First-principles data

Crystal & System & Method & Remark & ⁶⁷Zn quadrupolar coupling constant C_Q [MHz] & EFG tensor asymmetry \\
\hline
InGaZnO$_{4}$ in the amorphous phase & Zn atom (bonded to 4 O; 3.64 Å from the defect) at interstitial H (charge -1; as a hydroxyl; nearest metals Zn at 2.3 Å, Zn at 2.5 Å, Zn at 2.6 Å, In at 2.7 Å and Ga at 3.3 Å) & r²SCAN & such values missed their lab check; a learned potential made the glass; it may ionize in a larger cell; metals trap two of the electrons, and in HSE06 such forms are almost never as stable as charge +1 & 16.8 & 0.09 \\